DFT results

B_Ge at a Ge dangling bond with two Ge and one O back-bonds near the Ge(001)/HfO2 interface, 0.3 Å into the Ge from interface 2, the lower (001) face of Ge against HfO2
functional: hybrid DFT (HSE06)
remark: one site in one model; one charge is only metastable; this method missed its lab check
transition level above valence band of Ge (0/-1): 2.76 eV
transition level above valence band of Ge (0/-2): 1.88 eV
transition level above valence band of Ge (-1/-2): 1.01 eV

O/Ir(111) at θ = 1/4 ML, fcc hollow sites, (2×2), band of the C-C stretch of CH bonded to two C and Ru (mixed with the bend of CH bonded to two C and Ru; the 4th highest in wavenumber of 4 such; one mode per cell) at the reacting site after the step Ru(EtCp)2 → C14H17Ru* + H* (Ru(EtCp)2 dissociates at a C-H bond of an ethyl's CH3), 1.0 nm² cell
functional: r²SCAN+rVV10
remark: such values missed their lab check in r2SCAN+rVV10; the product may have lower forms
harmonic wavenumber: 1061 cm-1